Task: estimate the r²SCAN result for Re2Al3Si in P4mm.
Answer: bulk modulus 206 GPa